Calculated properties

| Crystal | Symmetry | Functional | Calculated band-gap energy [eV] |
|---|---|---|---|
| Ga1 In2 S1 Se2 | P3m1, trigonal | TASK | 1.65 |